DFT results

## ZnNiCoGe in F-43m
MACE-MPA-0 (machine-learned potential) results
remark: without LO-TO splitting
highest Γ-point phonon frequency: 197 cm⁻¹

## Mo2Nb6Ta in C2/m
PBEsol results
remark: without LO-TO splitting
highest Γ-point phonon frequency: 233 cm⁻¹

## Nb2PtS4Se2 in C2/m
rVV10 results
remark: without LO-TO splitting
highest Γ-point phonon frequency: 358 cm⁻¹

## Rh3Mn2Ge in Cmmm
PBEsol results
remark: without LO-TO splitting
highest Γ-point phonon frequency: 278 cm⁻¹

## AuWTa in P4/nmm
PET-OMAD-S (machine-learned potential) results
remark: without LO-TO splitting
highest Γ-point phonon frequency: 185 cm⁻¹

## CuNiPd in I4mm
EAM (force field) results
remark: without LO-TO splitting
highest Γ-point phonon frequency: 235 cm⁻¹

## Cs2NaTiF6 in Fm-3m
PBEsol results
remark: without LO-TO splitting
highest Γ-point phonon frequency: 489 cm⁻¹

## K5RbAs2 in P3m1
PBEsol results
remark: without LO-TO splitting
highest Γ-point phonon frequency: 137 cm⁻¹

## Ga2AgPt2 in P4/mbm
PBEsol results
remark: without LO-TO splitting
highest Γ-point phonon frequency: 256 cm⁻¹

## Cu4Ag5 in Fmmm
PBEsol results
remark: without LO-TO splitting
highest Γ-point phonon frequency: 236 cm⁻¹

## Mg3La4Sc in P4/mmm
PBEsol results
remark: without LO-TO splitting
highest Γ-point phonon frequency: 205 cm⁻¹

## ScY2Te2 in P4/mbm
PBEsol results
remark: without LO-TO splitting
highest Γ-point phonon frequency: 205 cm⁻¹

## InCuAu3 in Pmmn
PBEsol results
remark: without LO-TO splitting
highest Γ-point phonon frequency: 205 cm⁻¹

## Pd5Ni2 in I4/mmm
PBEsol results
remark: without LO-TO splitting
highest Γ-point phonon frequency: 257 cm⁻¹

## Pt2ZrHfLa2 in Ibam
PET-MAD-S 1.6 (machine-learned potential) results
remark: without LO-TO splitting
highest Γ-point phonon frequency: 205 cm⁻¹

## HfSbSe4 in C2/m
optB88-vdW results
remark: without LO-TO splitting
highest Γ-point phonon frequency: 211 cm⁻¹

## Au6NiPd in I4/mmm
SevenNet-l3i5 (machine-learned potential) results
remark: without LO-TO splitting
highest Γ-point phonon frequency: 170 cm⁻¹

## ZnIrLa in P-6m2
PET-OMat-S (machine-learned potential) results
remark: without LO-TO splitting
highest Γ-point phonon frequency: 215 cm⁻¹

## GaNi2Ca in P63/mmc
PBEsol results
remark: without LO-TO splitting
highest Γ-point phonon frequency: 276 cm⁻¹

## AuCo2Sc4 in R-3m
PET-OMat-S (machine-learned potential) results
remark: without LO-TO splitting
highest Γ-point phonon frequency: 258 cm⁻¹

## BaAg2VS4 in I222
PET-OMat-S (machine-learned potential) results
remark: without LO-TO splitting
highest Γ-point phonon frequency: 398 cm⁻¹

## Ir5Ti6 in Cmmm
PET-OMat-S (machine-learned potential) results
remark: without LO-TO splitting
highest Γ-point phonon frequency: 316 cm⁻¹

## Cu2HgGeS3Te in Cm
PBEsol results
remark: without LO-TO splitting
highest Γ-point phonon frequency: 348 cm⁻¹

## Pt5Fe in P-62m
SevenNet-0 (machine-learned potential) results
remark: without LO-TO splitting
highest Γ-point phonon frequency: 144 cm⁻¹